Computed values

* the gas-phase abstraction Al(C2H5)3 + Cl → Al(C2H4)(C2H5)2 + HCl: ωB97X-D3(BJ) Hirshfeld charge on the Al in the first product 0.48 e, Cl-H distance (new bond in the second product) 1.28 Å, Cl-H Mayer bond order (new bond in the second product) 0.99, Hirshfeld charge on the Cl in the second product -0.13 e
* gas-phase abstraction step Al(CH3CH(CH3)O)(CH3)2 + O → Al(CH3C(CH3)O)(CH3)2 + OH: ωB97X-D3(BJ) Hirshfeld charge on the Al in the first product 0.62 e, O-H distance (new bond in the second product) 0.98 Å, O-H Mayer bond order (new bond in the second product) 0.99, Hirshfeld charge on the O in the second product -0.17 e